r²SCAN run on iron nickel silicide (Fe₄NiSi₃) (#162) (remark: the magnetic order is undecided) finished: largest atomic moment = 2.33 μB, magnetisation = 0.00 T, size of the spin polarisation at Fermi level = 0.00 %, lead of parallel spins over the best other order = -3 meV per magnetic atom